Simulation summary

1. ordered Na0.5Li0.5AuGe (Imm2), neutral lithium on the sodium site (LiNa), 24-atom cell, chemical potentials of the pure elements: PET-OMat-S (machine-learned potential) defect formation energy -0.2 eV
2. GaIn2LuO6 (R3), substitutional chlorine impurity at the oxygen site (ClO) (site 1 of 2), sublattice concentration 1/24: PBE (remark: doubtful) substitution energy 3.2 eV
3. Ga2AlAs2Sb (I-4m2), (100) surface, 8.4 Å film: HSE06 computed smallest direct gap 1.520 eV
4. ordered Ge1.5Si1.5N4 (Pm), neutral vacancy on the germanium sublattice (VGe) (site 2 of 3), 42-atom supercell: PBE mean outward shift of the defect site's first shell of neighbours 0.044 Å, largest shift of a host atom 0.204 Å
5. quartz (SiO2) (P3_121), (0001)-oriented surface, thickness t = 7.4 Å: HSE06@PBE computed band gap 5.3 eV; vs lab value: bulk SiO2 (quartz, P3121): band gap = 9.0 eV (approximate)
6. Zn2Cd2Se2STe (Pmm2): r2SCAN energy of formation -0.7 eV/atom
7. (001) rutile-type CrO2 surface, thickness t = 4.4 Å: MACE-MPA-0 (machine-learned potential) surface energy 1.8 J/m2
8. (11-20) Cd2BaP2 surface (P-3m1), thickness t = 4.5 Å: r2SCAN surface energy 0.6 J/m2
9. CdHg5Se5S (Pm): PBE volume 30 Å³/atom
10. HfSe2, 2D sheet, biaxial strain ε_∥ = -0.8%: r²SCAN+rVV10 electron affinity 5.0 eV
11. CdTe, thin film exposing the (110) face, thickness ≈ 9 Å: HSE06@PBE ionization energy 5.7 eV
12. HfB2, thin film exposing the (11-20) face, thickness ≈ 8 Å: rev-vdW-DF2 density of states within about 0.2 eV of the Fermi level 0.438 states/eV per atom